{"formula": "chalcopyrite ZnSiP2", "xc": "G₀W₀@r2SCAN, with spin-orbit coupling where it matters, averaged at 300 K, over all directions", "mean electron mass by G0W0 [mₑ]": 0.361}
{"formula": "AuGaSe2", "sg": "Cc", "xc": "HSE06", "calculated band gap [eV]": 1.68}
{"formula": "Ti3GeO8", "sg": "P-43m", "xc": "r2SCAN", "volume [Å³/atom]": 9.3}
{"formula": "Hf3TaN2", "sg": "Cmcm", "case": "(310) facet", "xc": "r2SCAN", "surface energy [J/m2]": 2.32}
{"formula": "YScMg6", "sg": "P4/mmm", "xc": "r2SCAN", "magnetic moment [μB/atom]": 0.00}
{"formula": "Sr2CuF6", "sg": "Cmce", "xc": "HSE06", "remark": "with a line 87% as strong at 212 cm⁻¹", "frequency of the strongest infrared line in HSE06 [cm⁻¹]": 304}
{"formula": "Bi6TiO8(PO4)2", "sg": "C2", "xc": "DD-RSH-CAM with spin-orbit coupling", "calculated band gap [eV]": 4.72}
{"formula": "Sr4CoSbO8", "sg": "Cmmm", "xc": "r2SCAN+U+rVV10", "magnetic moment [μB/atom]": 0.00}